* Sr3Zn3Bi2AsH3 (R3): PET-OMAD-S (machine-learned potential) atomic volume 21 Å3/atom
* InSb₃Se₃Te₃ (Pm, no. 6): rVV10 atomic volume 31 Å3/atom